Formula & Space group & Method & ∂E$_{g}$/∂p [meV/GPa] & Calculated derivative of the band gap with respect to ln V [eV] & Calculated volume deformation potential of the minimum direct band gap [eV] & d ln M/d ln V & B [GPa] \\
\hline
MnCuLa$_{2}$Sr$_{2}$O$_{8}$ & C2/m & r2SCAN+U & 6.2 & -0.88 & -0.90 & 0.44 & 143 \\